## Mo2 Nb2 S1 Se5 (Pm, monoclinic)
PBE results
DOS within ~0.4 eV of EF: 0.453 states/eV per atom
mixing enthalpy with respect to P21/m NbMoSe3 and P21/m NbMoS3: 24.50 meV per atom